| crystal | space group | case | theory | remark | result |
|---|---|---|---|---|---|
| Au1 Ir2 Zn3 | P4/mmm, No. 123 | Al$_\text{Zn}$ (next to 4 Au, 4 Ir and 6 Zn), site fraction 1/12 | optB86b-vdW | doubtful: it includes the strain energy of another functional's geometry | substitution energy E$_{sub}$ -1.26 eV |
| Ga2 Nb1 O8 P1 | P$\bar{4}$, No. 81 | - | PBEsol0 | - | calculated bandgap 7.23 eV |